With r2SCAN+SOC, we obtain for a Zr<sub>Sc</sub> center in ScLaP in I4/mmm (25% Zr-doped) a density of states within about 0.4 eV of the Fermi level of 1.097 states/eV per atom.
With GGA-PBEsol, we obtain for Sn<sub>3</sub>Rh<sub>2</sub>IrSc<sub>3</sub> in P-62m a formation energy of -0.8 eV/atom.
With vdW-DF3-opt2, we obtain for Ti<sub>4</sub>Zr<sub>3</sub>HfN<sub>4</sub> in Pm a density of states within about 0.4 eV of the Fermi level of 0.547 states/eV per atom.
With r2SCAN+SOC, we obtain for the (001) surface of Pt<sub>8</sub>Ge in I4/mmm (7.9 Å slab) a work function of 5.5 eV.
With GGA-PBEsol, we obtain for the (110) surface of Ta2VFe in P4/mmm (4.3 Å film) a magnetic moment of 0.0 μB/atom.
With r²SCAN, we obtain for a neutral Mo<sub>Cr</sub> center in Mn<sub>3</sub>CrMo<sub>2</sub> in R-3m (pure-element reservoirs, 24-atom supercell) a formation energy of 0.5 eV.
With HSE06, we obtain for a neutral Vac<sub>O</sub> center in PdCaSeO<sub>6</sub> in P312 (periodic cell with 27 atoms) a mean outward shift of the defect site's first shell of neighbours of 0.042 Å and a largest shift of a host atom of 0.328 Å.
Calculations on a Cl<sub>B</sub> center in NiB in C2/c (1 out of 16) with MACE-MPA-0 (machine-learned potential) yield a substitution energy of 4.8 eV.
Calculations on Hf2Ni2Au in P4/mbm with r²SCAN yield a formation energy of -0.6 eV/atom.
With LDA, we obtain for the (001) surface of Rh<sub>3</sub>Ir<sub>4</sub> in I4/mmm (13.3 Å slab) a work function of 5.1 eV.
With HSE06, we obtain for a Cu<sub>Ti</sub> center in Ti<sub>2</sub>C in I4<sub>1</sub>/amd (1 out of 16) (remark: doubtful: it includes the strain energy of another functional's geometry) a substitution energy of 3.2 eV.
Calculations on AlGaSb<sub>2</sub> in I-42d with GGA-PBEsol yield a formation energy of -0.1 eV/atom.
With HISS+SOC, we obtain for the (11-20) surface of In3Ga2P2Sb3 in R3m (6.5 Å film) an electron affinity of 4.4 eV.
Calculations on Si substituting for C in Ti3CN2 in P21/m (1 in 4) with SG4 (remark: doubtful: it includes the strain energy of another functional's geometry) yield a substitution energy of 4.1 eV.
With GGA-PBEsol, we obtain for V<sub>3</sub>Nb<sub>4</sub>C<sub>2</sub>N<sub>5</sub> in Imm2 a lattice constant a of 3.024 Å, a lattice constant b of 4.300 Å and a lattice constant c of 21.24 Å.
With GGA-PBEsol, we obtain for a neutral Rb vacancy in Rb2VF4 in I4/mmm (28-atom cell) (remark: doubtful) a net spin moment of the cell of 0.090 μB and a largest spin moment on one atom of 2.146 μB.
Calculations on a Ru<sub>Al</sub> center in beta1-AlCu<sub>3</sub> (1 out of 8) with LDA yield a density of states within about 0.4 eV of the Fermi level of 0.336 states/eV per atom.
With LDA, we obtain for a freestanding sheet of ScIBr in P2<sub>1</sub>/m (3 monolayers) (remark: doubtful: the cells may differ in a second way, such as a distortion that only some of them made, so their differences needn't come from the stated change) a density of states within about 0.2 eV of the Fermi level of 0.712 states/eV per atom.
With rev-vdW-DF2, we obtain for the (10-10) surface of Rh<sub>2</sub>La in P6<sub>3</sub>/mmc (4.6 Å slab) a density of states within about 0.2 eV of the Fermi level of 1.391 states/eV per atom.
With MACE-MPA-0 (machine-learned potential), we obtain for SrNiSi3 in I4mm a formation energy of -0.5 eV/atom.
With optB86b-vdW, we obtain for a Cu<sub>Ni</sub> center in NiV<sub>2</sub>Si<sub>2</sub> in C2/m (1 out of 6) a density of states within about 0.4 eV of the Fermi level of 0.679 states/eV per atom.
With r2SCAN+SOC, we obtain for the (110) surface of AlNb<sub>2</sub>Ta in P4/mmm (9.5 Å slab) a work function of 4.8 eV.
With AM05, we obtain for an Ag<sub>Pd</sub> center in PdCoLa<sub>2</sub>C in P4/mmm (1 out of 6) (remark: doubtful: it includes the strain energy of another functional's geometry) a substitution energy of 0.8 eV.
With r2SCAN+SOC, we obtain for the (010) surface of RuTi<sub>2</sub> in Cmcm (13.2 Å slab) a density of states within about 0.2 eV of the Fermi level of 1.035 states/eV per atom.
With r2SCANh, we obtain for a Ga<sub>Ge</sub> center in NaGeSbO<sub>5</sub> in C2/c (1 out of 6) a computed widest gap near the Fermi level of 3.125 eV, a computed gap between filled and empty levels of 0.555 eV, a net spin moment of the cell of 1 μB and a largest spin moment on one atom of 0.295 μB.
With PET-OMAD-S (machine-learned potential), we obtain for an Al<sub>Mg</sub> center in Pd<sub>2</sub>Mg<sub>4</sub>Ca in P4<sub>2</sub>/mnm (1 out of 16) a substitution energy of -0.4 eV.
Calculations on Ba5Mg in P4/mmm with HSE06 yield a computed band gap of 0.0 eV.
With r²SCAN, we obtain for a neutral Vac<sub>Pt</sub> center (site 2 of 2) in Al<sub>2</sub>CuPt<sub>2</sub>MnTi<sub>2</sub> in P-4m2 (periodic cell with 32 atoms) a density of states within about 0.4 eV of the Fermi level of 0.380 states/eV per atom.
With LDA, we obtain for the (11-20) surface of BaMgAgGa in R3m (7.0 Å film) a density of states within about 0.2 eV of the Fermi level of 0.776 states/eV per atom.
With LDA, we obtain for a freestanding sheet of Sn<sub>3</sub>Zr<sub>2</sub>Se<sub>10</sub> in C2/m (2 monolayers) an ionization potential of 6.0 eV.
Calculations on the (110) surface of ULi<sub>2</sub>Br<sub>6</sub> in C2/m (11.4 Å slab) with TASK yield an ionization potential of 5.8 eV.
With MS0, we obtain for V<sub>2</sub>TaGe<sub>2</sub> in P4/mbm (remark: doubtful: it includes the strain energy of another functional's geometry) a formation energy of -0.3 eV/atom.